compound	symmetry	case	method	result
zinc-blende cadmium sulfide	F4̄3m	Y substituting for Cd (YCd)	DD-RSH-CAM	shortest Y–S bond length, q = +1 2.58 Å; distance of the Y atom from the lattice site, charge +1 0.04 Å
2H-molybdenum disulfide	P6₃/mmc	Y substituting for Mo (YMo)	HSE	shortest Y–S bond length, q = -1 2.56 Å; distance of the Y atom from the lattice site, charge -1 0.02 Å